DFT results

amorphous InGaZnO4 (cooled at 3 K/ps), O atom (bonded to 3 In and 1 Ga; 2.59 Å from the defect) at an O vacancy holding one H (charge -1; as H on metal; the missing O was bonded to 2 In and 1 Zn; nearest metals Zn at 1.4 Å, Ga at 1.5 Å, In at 2.4 Å, Zn at 2.9 Å and Zn at 3.5 Å)
functional: HSE06 on r²SCAN geometries
remark: such values missed their lab check; a learned potential made the glass; metals trap two of the electrons, and in HSE06 such forms are almost never as stable as charge +1
NQCC C_Q for ¹⁷O: -2.26 MHz